First-principles data

According to WC, CdNbO3 [R-3] (remark: doubtful: it includes the strain energy of another functional's geometry) has an enthalpy of formation of -2.0 eV atom⁻¹.

According to HSE, TiRu6Si5 [Cmmm] has an enthalpy of formation of -0.9 eV atom⁻¹.